DFT results

1. hydroxylated rutile SnO2(110) surface, terminal OH density 4.7 nm⁻² and bridging OH density 4.7 nm⁻², bis(ethylcyclopentadienyl)ruthenium adsorbed on a full inhibitor layer of (dimethylamino)trimethylsilane (bound by SiMe3(NMe2) + H* → SiC3H9* + C2H7N; 2.3 per nm²), less one molecule per cell,, surface cell area 1.29 nm²: optB88-vdW//r2SCAN+rVV10 (remark: not checked against measurements; sensitive to the slab's thickness) E_ads of the molecule (negative = bound) -1.31 eV
2. low-cristobalite SiO2(101) carrying 4.9 surface-bound NH2 species per nm², reaction N-H* + HfCp(NMe2)3 → N-Hf(NMe2)3* + CpH (HfCp(NMe2)3 = (cyclopentadienyl)tris(dimethylamido)hafnium), in-plane cell area 1.63 nm², pressure of the gas 10 Pa: transition-state theory on rev-vdW-DF2//r2SCAN+rVV10 (remark: this method missed its lab check on sticking probabilities; a higher saddle may lie on the way; a lower path may exist; the slab has a lower form; the surface is metastable, as it has a lower form; with estimated vibrations) lg(r_net / s⁻¹) per site, competing pathways excluded, T = 150 °C -14.5, lg(r_net / s⁻¹) per site, competing pathways excluded, T = 250 °C -12.5, lg(r_net / s⁻¹) per site, competing pathways excluded, T = 350 °C -11.2, lg(r_net / s⁻¹) per site, competing pathways excluded, T = 450 °C -10.2